[rev-vdW-DF2] K3Ag3SbAs (space group R3m) (remark: doubtful: it includes the strain energy of another functional's geometry): excess enthalpy over a mechanical mixture of R-3m K3Ag3Sb2 and R-3m K3Ag3As2 = 4.081 meV atom⁻¹